{"formula": "amorphous InGaZnO4 (cooled at 270 K/ps)", "case": "O atom (bonded to 1 In and 2 Ga; 2.99 Å from the defect) at an O vacancy (charge 0; the missing O was bonded to 1 In, 2 Ga and 1 Zn; nearest metals In at 1.2 Å, Ga at 1.7 Å, Ga at 2.3 Å, Zn at 2.6 Å and In at 3.6 Å)", "xc": "r2SCAN meta-GGA", "remark": "not checked against measurements; a learned potential made the glass; with the core hole its sign may differ", "initial-state O 1s binding-energy shift (relative to its element's mean in the defect-free film) [eV]": -0.36, "initial-state O 1s binding-energy shift (relative to the same atom without the defect) [eV]": 0.09}
{"formula": "non-crystalline In-Zn oxide of metal composition In:Zn = 1:3", "case": "O atom (neighbours Zn at 1.89 Å (which has 4 O), Zn at 1.90 Å (4 O), Zn at 1.93 Å (4 O)), defect-free, melt-quenched sample 3", "xc": "r2SCAN meta-GGA", "remark": "not checked against measurements; a learned potential made the glass", "initial-state O 1s binding-energy shift (relative to its element's mean in the defect-free film) [eV]": -0.42}
{"formula": "amorphous oxide with a metal composition of In:Ga:Zn = 1:1:2", "case": "O atom (bonded to 1 In, 1 Ga and 1 Zn; 3.05 Å from the defect) at interstitial H (charge -1; as a hydroxyl; nearest metals In at 2.5 Å, In at 2.6 Å, Zn at 2.6 Å, Zn at 2.8 Å and In at 2.9 Å)", "xc": "r2SCAN meta-GGA", "remark": "not checked against measurements; a learned potential made the glass; metals trap two of the electrons, and in HSE06 such forms are almost never as stable as charge +1; without the cell's charged background, about 0.2 eV higher per unit of positive charge; with the core hole its sign may differ", "initial-state O 1s binding-energy shift (relative to its element's mean in the defect-free film) [eV]": -0.46, "initial-state O 1s binding-energy shift (relative to the same atom without the defect) [eV]": -0.14}
{"formula": "amorphous oxide with a metal composition of In:Ga:Zn = 10:1:1", "case": "O atom (bonded to 2 In and 1 Zn; to 3 In without the defect; 3.55 Å from the defect) at interstitial H (charge -1; as a hydroxyl; nearest metals In at 2.4 Å, In at 2.5 Å, In at 2.6 Å, In at 2.7 Å and In at 2.9 Å)", "xc": "r2SCAN meta-GGA", "remark": "not checked against measurements; a learned potential made the glass; the structure isn't a minimum in HSE06; it may ionize in a larger cell; metals trap two of the electrons, and in HSE06 such forms are almost never as stable as charge +1; includes a lasting rearrangement of the glass; without the cell's charged background, about 0.2 eV higher per unit of positive charge; with the core hole its sign may differ", "initial-state O 1s binding-energy shift (relative to its element's mean in the defect-free film) [eV]": -0.07, "initial-state O 1s binding-energy shift (relative to the same atom without the defect) [eV]": 0.30}